Simulation summary

At the r2SCAN+rVV10 level, SiHCl3 adsorbed on 2×1-reconstructed Si(100) with both atoms of each dimer terminated by one Cl apiece (simulation cell cross-section 1.18 nm²) shows a shortest distance from the molecule's Cl to the surface's Cl of 3.56 Å.